DFT results

Within r2SCAN on r2SCAN+rVV10 geometries, one N2 molecule in amorphous Si3N4 (remark: not checked against measurements; a learned potential made the glass; for the intact gas, which may also react with the glass) is found to have a ΔE_sol (free gas → lowest-energy site, negative if exothermic, median over 5 cells) of 1.54 eV.